Simulation summary

1. thermal ALD of NiSi2 on Si-terminated NiSi2(111) from Ni(CH2CHCH2)2, then SiH2Cl2, doses: 10 Pa for 2 s then 100 Pa for 10 s, with 5 s purges: a mean-field microkinetic model on RPBE//rev-vdW-DF2 (worse than guessing on published processes) (remark: this model missed its lab check; growth from the precursor alone may be false; the model has no sink for the precursor's carbon, so any that stays limits growth; saturation is unsure, as dense layers rebuild the surface; unlimited, CVD-like growth from an endless supply of gas, off the film's composition) net growth per cycle (GPC) of Ni at 400 °C 1200 atoms/nm², net growth per cycle (GPC) of Si at 400 °C 0.0066 atoms/nm²
2. TiN(100) (clean surface), MoF6 adsorbed on a full inhibitor layer of 3-hexyne (bound by hexyne → C6H9* + ½ H2; 2.8 per nm²), less one molecule per cell,, 1.78 nm² supercell, gas pressure 10 Pa: transition-state theory on r2SCAN+rVV10 (remark: not checked against measurements; its electronic state is in doubt; with estimated vibrations) log10 of the equilibrium fractional coverage by the intact molecule at 400 °C, ignoring reactions 0.0
3. melt-quenched amorphous InGaZnO4 (quench rate 270 K/ps), O atom (neighbours Zn at 2.00 Å (which has 4 O), Ga at 2.01 Å (5 O), In at 2.06 Å (6 O), In at 2.26 Å (5 O)), defect-free melt-quenched model 3, after rearrangement to a lower-energy configuration, 1 eV broadening, energies calibrated against the measured peak of ZnO: r2SCAN with half a core hole (remark: not checked against measurements; a learned potential made the glass) O K-edge absorption intensity at the top of peak 1 of 4 (as a cross section) 0.87 Mb, maximum cross-section σ_max of O K-edge absorption peak 2 of 4 0.74 Mb, O K-edge XAS peak height (absolute cross section, 3rd of 4 peaks) 1.37 Mb, cross section at the 4th of 4 maxima in the O K-edge XANES 0.47 Mb
4. aqueous conversion of [Hf(OH)2(H2O)6]²⁺ (dodecahedral, singlet) to [Hf(OH)2(H2O)4]²⁺ (octahedral, singlet), atom balance closed with H2O(liq): ωB97M-V/SMD//B3LYP-D4 with no outer waters (remark: not checked against measurements) standard Gibbs free energy change at 25 °C -8.2 kJ mol⁻¹
5. NCHO(ads) → NCO(ads) + H(ads) on the Cu(111) surface: RPBE//rev-vdW-DF2 (remark: not checked against measurements) reaction energy E_rxn, non-interacting separate adsorbates -0.65 eV
6. gas-phase reaction AlMe3 → AlMe2 + Me: a collision-limit estimate on ωB97M-V//PBE0-D3(BJ) (remark: not checked against measurements) upper bound on log10(k∞/s⁻¹) at 200 °C -21.3, upper bound on log10(k∞/s⁻¹) at 300 °C -14.4, upper bound on log10(k∞/s⁻¹) at 400 °C -9.6
7. rocksalt MgO, substitutional rhodium impurity at the magnesium site: DD-RSH-CAM (remark: less sure for a partly filled d or f shell; the carriers may be the host's own; a charge may not be stable; the host's gap may be too wide) transition level ε(+3/+2) measured from the VBM 0.49 eV, transition level ε(+3/+2) measured down from the CBM 8.04 eV
8. ZrCp(NMe2)3 adsorbed on α-quartz SiO2(0001) with 9.7 geminal silanols per nm², not dissociated, surface concentration 0.70E14 cm-2: RPBE-D3//r2SCAN+rVV10 (remark: the same calculation in r2SCAN+rVV10 missed its lab check) adsorption energy (negative if bound) -0.72 eV